Simulation summary

| compound | space group | theory | remark | hole effective mass (harmonic mean over directions) [mₑ] |
|---|---|---|---|---|
| PbSrTi2O6 | Amm2 | revPBE | doubtful | 1.436 |
| ordered Sn0.25Ge0.75S | Pm | DFT (LDA) | - | 0.431 |